{"compound": "bulk body-centred tetragonal (P42/mnm) GaN", "method": "r2SCAN+rVV10", "remark": "not checked against measurements", "volume per cation [Å³]": 23.84, "formation energy E_f with respect to bulk wurtzite (P63mc) [meV per cation]": 125.9}